With PBEsol, we obtain for MgCdZn3Se5 (Imm2) an average electron effective mass of 0.10 m0.
Calculations on Ga$_{4}$PAsSb$_{2}$ (Amm2) with HSE03 yield an average electron effective mass of 0.06 m0.
With LDA, we obtain for Pb$_{2}$Ge$_{3}$SeTe$_{4}$ (Imm2) an average electron effective mass of 0.17 m0.
With MS1, we obtain for YLuO$_{2}$H$_{2}$ (P$\bar{4}$m2) an average electron effective mass of 0.76 m0.
Calculations on In$_{2}$Ga$_{4}$AlSb$_{7}$ (Imm2) with r2SCAN+rVV10 yield an average electron effective mass of 0.03 m0.
Calculations on In2Al2PSb3 (Pmm2) with r2SCAN (remark: doubtful) yield an average electron effective mass of 0.15 m0.
With PBEsol, we obtain for Na$_{2}$Sc$_{2}$SeTe$_{3}$ (C2) an average electron effective mass of 1.85 m0.
Calculations on Rb$_{2}$MgICl$_{3}$ (Immm) with LDA yield an average electron effective mass of 0.36 m0.
With AM05, we obtain for Tl2GeClBr3 (Immm) an average electron effective mass of 0.16 m0.
Calculations on Ba$_{3}$Ca$_{2}$SnS$_{6}$ (C2) with r2SCAN+rVV10+SOC yield an average electron effective mass of 0.48 m0.
With PBEsol, we obtain for MgHg2Te3 (Cmc21) an average electron effective mass of 0.04 m0.
Calculations on Mg$_{2}$PtO$_{4}$ (Cmmm) with SG4 (remark: doubtful) yield an average electron effective mass of 0.77 m0.
With LDA, we obtain for Li$_{2}$YSbTe$_{2}$Se$_{2}$ (P2/m) (remark: doubtful) an average electron effective mass of 0.31 m0.
Calculations on Ba2SCl2 (P-3m1) with optB88-vdW yield an average electron effective mass of 0.65 m0.
With GLLB-SC, we obtain for HgZn$_{2}$Te$_{3}$ (P3m1) an average electron effective mass of 0.05 m0.
Calculations on KRbLi$_{2}$ZrTe$_{4}$ (P2) with PBEsol yield an average electron effective mass of 0.96 m0.
With r2SCAN, we obtain for Cd2Mg2STe3 (Pmm2) an average electron effective mass of 0.17 m0.
With PBEsol, we obtain for Sr$_{2}$LuBiO$_{6}$ (C2/m) (remark: doubtful) an average electron effective mass of 0.47 m0.
With rVV10, we obtain for SrTeSO$_{6}$ (R3) an average electron effective mass of 1.02 m0.
With PBEsol, we obtain for Ca2ZnO3 (Pnma) an average electron effective mass of 0.37 m0.
With r2SCAN+rVV10, we obtain for Cs$_{2}$TaSBr$_{5}$ (I4mm) an average electron effective mass of 1.31 m0.
With PBEsol, we obtain for HgPb3STe3 (R3m) an average electron effective mass of 0.42 m0.
With MVS, we obtain for K$_{2}$LiNbO$_{4}$ (I$\bar{4}$) an average electron effective mass of 0.81 m0.
Calculations on Hg$_{2}$Zn$_{4}$SeTe$_{5}$ (P3m1) with r2SCAN (remark: doubtful: the gap is so narrow that the bands may be inverted) yield an average electron effective mass of 0.06 m0.